CdHfO3 (#148)
functional: HLE17
computed electronic band gap: 4.01 eV

(1 1 0) In3As2Sb surface (#36), 8.6-Å-thick slab
functional: HSE
ionization energy: 5.31 eV